DFT results

compound & symmetry & case & method & remark & γ$_{surf}$ [J/m²] \\
\hline
monoclinic Ca2 Ge2 Se3 Te3 (010) surface & Cm & film 4.8 angstroms in thickness & DFT (PBEsol) & - & 0.25 \\
SrNi2Ge2 & I4/mmm & (101) surface, 3.8 Å film & PET-OMat-S (machine-learned potential) & - & 0.90 \\
rock-salt YSb & Fm-3m & (001) surface, 12.4 Å film & DFT (PBE) & - & 0.53 \\
cubic intermetallic La$_{3}$Ga (111) surface & Pm$\bar{3}$m & film 8.6 angstroms in thickness & MACE-MPA-0 (machine-learned potential) & - & 0.67 \\
RbAuO & I4/mmm & (110) surface, 20.9 Å film & MACE-MPA-0 (machine-learned potential) & - & 0.18 \\
CaBe2Ge2-type LaNi$_{2}$As$_{2}$ (100) surface & - & film 4.3 angstroms in thickness & DFT (PBE) & - & 0.85 \\
hexagonal intermetallic RhCo (10$\bar{1}$0) surface & P6$_{3}$/mmc & film 9.1 angstroms in thickness & DFT (PBEsol) & - & 2.31 \\
rhombohedral Pb2 S1 Se1 (11$\bar{2}$0) surface & R$\bar{3}$m & film 4.3 angstroms in thickness & DFT (PBE) & - & 0.18 \\
tetragonal ZrNi$_{4}$As$_{2}$ (zirconium nickel arsenide) & P4$_{2}$/mnm & (001) surface, film 7.4 angstroms in thickness & DFT (PBEsol) & - & 1.89 \\
L11 PtCu (11$\bar{2}$0) surface & - & film 8.2 angstroms in thickness & DFT (LDA) & doubtful: it includes the strain energy of another functional's geometry & 2.71 \\
rhombohedral C1 Hf1 N1 Zr1 (11$\bar{2}$0) surface & R3m & film 4.9 angstroms in thickness & DFT (PBE) & - & 3.20 \\
Au2AgSn & Cmcm & (001) surface, 9.9 Å film & PET-MAD-S 1.6 (machine-learned potential) & - & 0.56 \\
tetragonal CoNiSi$_{4}$ (cobalt nickel silicide) & P4/nmm & (100) surface, film 5.6 angstroms in thickness & DFT (LDA) & - & 1.95 \\
monoclinic AgO (silver oxide) & P2$_{1}$/c & (001) surface, film 8.1 angstroms in thickness & PBE+D3(BJ) & doubtful: it includes the strain energy of another functional's geometry & 0.92 \\
tetragonal intermetallic FeCoNi (100) surface & I4mm & film 6.1 angstroms in thickness & MACE-MPA-0 (machine-learned potential) & - & 2.46 \\
tetragonal RuIrO$_{4}$ (ruthenium iridium oxide) & P$\bar{4}$2$_{1}$m & (100) surface, film 4.5 angstroms in thickness & MACE-MPA-0 (machine-learned potential) & - & 1.53 \\
rock salt CaSe (001) surface & Fm$\bar{3}$m & film 17.9 angstroms in thickness & RPBE & doubtful: it includes the strain energy of another functional's geometry & 0.32 \\
V2CSi & R-3m & (11-20) surface, 5.7 Å film & DFT (PBEsol) & - & 2.64 \\
orthorhombic PbCaH$_{4}$ (lead calcium hydride) & Pmn2$_{1}$ & (100) surface, film 9.0 angstroms in thickness & DFT (r2SCAN) & - & 0.27 \\
orthorhombic RuB$_{2}$ (100) surface & - & film 5.7 angstroms in thickness & DFT (r2SCAN) & - & 2.65 \\
rhombohedral TaTiSi$_{2}$ (tantalum titanium silicide) & R$\bar{3}$m & (11$\bar{2}$0) surface, film 7.1 angstroms in thickness & PET-OMat-S (machine-learned potential) & - & 1.76 \\
tetragonal ZrAlC$_{2}$ (zirconium aluminum carbide) & P4/mmm & (110) surface, film 9.1 angstroms in thickness & MACE-MPA-0 (machine-learned potential) & - & 1.24 \\
gamma-MoC (11$\bar{2}$0) surface & P$\bar{6}$m2 & film 7.3 angstroms in thickness & DFT (r2SCAN) & - & 3.56 \\
rhombohedral intermetallic CoFe (11$\bar{2}$0) surface & R$\bar{3}$m & film 7.5 angstroms in thickness & WC & doubtful: it includes the strain energy of another functional's geometry & 2.74 \\